Calculated properties

| Crystal | Case | Method | Remark | Result |
|---|---|---|---|---|
| bare α-Al2O3(0001) | surface Al atom (bonded to 3 O, and to O of the adsorbate; 0.1 Å above the adsorbate-free surface's top heavy atom; one of 3 alike) beside intact adsorbed W(CO)6, coverage 0.73 per nm² | r²SCAN ΔSCF on r²SCAN+rVV10 geometries | its lab check passed, but had no case like this; its calibration, in a metal, may not carry over | aluminum 2p3/2 ionisation energy referred to the adsorbate-free surface's vacuum level after calibration against a single measured line 78.94 eV |
| bare NiAl(110) | surface Al atom (bonded to 6 Ni and 4 Al, and to O of the adsorbate; level with the adsorbate-free surface's top heavy atom) beside intact adsorbed hexafluoroacetylacetone (enol), coverage 1.08 per nm² | r²SCAN ΔSCF on r²SCAN+rVV10 geometries | its lab check passed, but had no case like this; its calibration, in a metal, may not carry over | BE(Al 2p3/2) relative to the Fermi edge with single-line experimental calibration 72.85 eV |
| dried non-crystalline SiO2 with strained, surface-exposed Si and free OH at an areal density of 1.4 nm⁻² | Al atom (bonded to 2 C and Cl, and to O of the surface) of intact adsorbed AlMe2Cl, coverage 0.69 per nm² | HSE06 ΔSCF on r²SCAN+rVV10 geometries | its lab check passed, but had no case like this; one small patch, and a learned potential made the glass; the surface is metastable, as it has a lower form; its calibration, in a metal, may not carry over; at best metastable, as a reacted form is lower | aluminum 2p3/2 ionisation energy referred to the adsorbate-free surface's vacuum level after calibration against a single measured line 79.75 eV |
| AlN(10-10) with 1 ML of NH2 on Al and 1 ML of H on N (1 ML = one per top-layer atom of that element) | Al atom (in AlBr2; bonded to 2 Br, and to 3 N of the surface) of the adsorbed product of the step N-H* + AlBr3 → N-AlBr2* + HBr, coverage 1.08 per nm² | HSE06 ΔSCF on r²SCAN+rVV10 geometries | its lab check passed, but had no case like this; its calibration, in a metal, may not carry over; the product may have lower forms | aluminum 2p3/2 ionisation energy referred to the adsorbate-free surface's vacuum level after calibration against a single measured line 78.61 eV |
| bare RuAl (110) substrate | surface Al atom (bonded to 6 Ru and 4 Al, and to Ru of the adsorbate; 0.3 Å below the adsorbate-free surface's top heavy atom) beside intact adsorbed (benzene)(1,3-cyclohexadiene)ruthenium, coverage 1.00 per nm² | PBEsol ΔSCF on r²SCAN+rVV10 geometries | its lab check passed, but had no case like this; partly dissociated, with a bond stretched by over 18%; its calibration, in a metal, may not carry over; at best metastable, as a reacted form is lower | BE(Al 2p3/2) relative to the Fermi edge with single-line experimental calibration 71.54 eV |
| pristine aluminum (111) substrate | surface Al atom (bonded to 6 Al, and to Cl of the adsorbate; 0.3 Å above the adsorbate-free surface's top heavy atom) beside the adsorbed product of the step MoCl5 → MoCl4* + Cl*, coverage 0.91 per nm² | PBEsol ΔSCF on r²SCAN+rVV10 geometries | its lab check passed, but had no case like this; the product may have lower forms | BE(Al 2p3/2) relative to the Fermi edge with single-line experimental calibration 73.00 eV; Al 2p3/2 core-level shift with respect to the substrate line 0.36 eV |